Simulation summary

According to LDA, ordered In₀.₅Ga₀.₅Sb [P3m1, trigonal] (remark: without LO-TO splitting) has a top zone-centre optical mode of 212 cm⁻¹.